Simulation summary

r2SCAN gives hexagonal CoIr3 (space group P6_3/mmc) a field gradient Vzz (Ir) of 1.61 ×10²¹ V/m² and a field gradient's asymmetry (Ir) of 0.45.

r2SCAN predicts that a-Al0.9Si0.1O1.55/Ge (remark: a learned potential made the glass; this method failed its lab check) has an insulator density of 2.859 g/cm³ and an insulator's optical permittivity of 2.587.

r2SCAN+rVV10 with HSE06 band edges gives Cl on O's site in TmOI (space group P4/nmm) (in the growth that favours it most) (remark: further charges may be stable) a formation energy with Fermi level at valence band top (charge +1) of -0.95 eV.

r2SCAN+rVV10 gives orthorhombic Hg·NH3 (space group Aem2) a field gradient Vzz (Hg) of 11.7 ×10²¹ V/m², a field gradient's asymmetry (Hg) of 0.35, a quadrupole coupling size (Hg) of 110 MHz and a highest NQR line (Hg) of 56.0 MHz.

r2SCAN gives Ir-193 Moessbauer spectrometry of orthorhombic CrIrRh2 (space group Amm2) a quadrupole splitting (Ir) of -0.68 mm/s, a field gradient Vzz (Ir) of -4.26 ×10²¹ V/m² and a field gradient's asymmetry (Ir) of 0.46.

r2SCAN gives tetragonal IrNiPt6 (space group I4/mmm) a quadrupole coupling size (Ir) of 107 MHz and a highest NQR line (Ir) of 53.3 MHz.

r2SCAN + SOC predicts that holes in the valence band of 4H-CSi (space group P6_3mc) has a Seebeck coefficient at 900 K (doping 1e+18 per cm³) of 745 μV/K.

r2SCAN + SOC gives tetragonal As2BaMnRh (space group I-4m2) an orbital moments (spins along [−0.30 0 1], Mn) of 0.009 μB, an orbital moments (spins along [−0.30 0 1], As) of 0.002 μB, an orbital moments (spins along b, Mn) of 0.020 μB and an orbital moments (spins along b, As) of 0.006 μB.

r2SCAN + SOC predicts that V2MnPd6 (space group C2/m) has an orbital moments (spins along [1 0 −0.23], V) of 0.010 μB, an orbital moments (spins along [1 0 −0.23], Mn) of 0.014 μB, an orbital moments (spins along b, V) of 0.006 μB and an orbital moments (spins along b, Mn) of 0.014 μB.

r2SCAN with HSE06's shift predicts that a-Te88As12 has a calculated Tauc gap of 0.694 eV.

r2SCAN predicts that tetragonal Ge4La2Pt3Ru (space group P-4m2) has a field gradient Vzz (Ru) of -4.20 ×10²¹ V/m².

r2SCAN predicts that the 197Au Mössbauer spectrum of Sr6PdAu2 (space group Pnnm) has a quadrupole splitting (Au) of 0.52 mm/s, a field gradient Vzz (Au) of 4.75 ×10²¹ V/m² and a field gradient's asymmetry (Au) of 0.39.